Ba4HfO6 (R-3c, No. 167); HSE06 hybrid DFT; lattice thermal conductivity in its best direction at 300 K by the Boltzmann equation in HSE06 2.61 W/(m K)
Cs2SnSb2S6 (P-3, No. 147); HSE06 hybrid DFT; calculated least direct gap 2.14 eV
filled skutterudite Co4SnSb12; r2SCAN meta-GGA; density 7.89 g/cm³; energy above competing phases 85 meV/atom; cohesive energy 3.13 eV/atom; states at Fermi level 0.36 per eV per atom
BaCdIn (C2/m, No. 12); r2SCAN meta-GGA; plasma energy in r2SCAN 3.15 eV; resistivity at 300 K of a square wire 8 nm wide in r2SCAN 79.2 μΩ cm; phonon-limited resistivity at 77 K by Ziman's formula in r2SCAN 15.04 μΩ cm; Drude lifetime of the electrons at 300 K 7.35 fs; rise of the phonon-limited resistivity with temperature at 300 K in r2SCAN 0.340 % per K; ratio of the highest to the lowest resistivity by direction in r2SCAN 1.89